First-principles data

With DFT-r2SCAN, we obtain for an added hydrogen atom in amorphous Cu60Zr40 (mean of the model structures) (remark: this method missed its lab check on diffusion barriers; a learned potential made the glass) a zero-point correction to the solution energy at the most stable site (from H2 gas) of 0.07 eV, a zero-point correction to the activation energy of permeation (from H2 gas) of 0.02 eV and a zero-point correction to the activation energy of diffusion of -0.05 eV.